Sn3Ir4La2Sb (No. 115) / r2SCAN / bare Drude plasma energy 3.26 eV / minimum principal-axis bare plasma energy ħω_p,min 1.42 eV / position of the lowest plasmon resonance 14.39 eV / total solar absorptance of an opaque surface 46 % / luminous transmittance of a 10 nm thick film 30 % / width of the hyperbolic region 0.00 eV
Zn4AuCu8 (No. 25) / r2SCAN / bare Drude plasma energy 7.03 eV / minimum principal-axis bare plasma energy ħω_p,min 6.31 eV / position of the lowest plasmon resonance 11.81 eV / Q_LSP (−ε′/ε″) at 633 nm 1.8 / total solar absorptance of an opaque surface 21 % / luminous transmittance of a 10 nm thick film 37 %